First-principles data

Compound; Space group; Case; Theory; Remark; Result
1T-HfS2; P-3m1; Co on Hf's site; HSE06; this method missed its lab check on levels; "ZPL energy for electron capture by the 0 charge state 1.48 eV; relaxation energy for electron capture in charge state 0 0.28 eV; ⟨ħω⟩ (e⁻ capture, initial q = 0) 27 meV; Huang–Rhys factor (lower bound) for electron capture in the 0 charge state 10.5; classical electron capture barrier ΔE_b (initial charge 0) 1.26 eV; emission peak energy for radiative electron capture in charge state 0 1.20 eV"
InAl3As4; P-43m; K on In's site, an ordered alloy; DD-RSH-CAM; -; "ZPL energy for electron capture by the -1 charge state 1.01 eV; relaxation energy for electron capture in charge state -1 0.18 eV; ⟨ħω⟩ (e⁻ capture, initial q = -1) 35 meV; Huang–Rhys factor (lower bound) for electron capture in the -1 charge state 5.1; classical electron capture barrier ΔE_b (initial charge -1) 1.00 eV; emission peak energy for radiative electron capture in charge state -1 0.84 eV"